Computed values

Task: estimate the PBE result for Al2NbRu4Ti (R-3m).
Answer: K0 219 GPa

Q: What does PET-MAD-S 1.6 (machine-learned potential) give for Hf3S5Se2SnTe (Cm)?
A: The K0 is 43 GPa.

Task: estimate the PET-OMat-S (machine-learned potential) result for GeSi6Sn5 (Cm).
Answer: K0 55 GPa

Task: estimate the PBE result for Mg2TiGeO6 (R3).
Answer: K0 163 GPa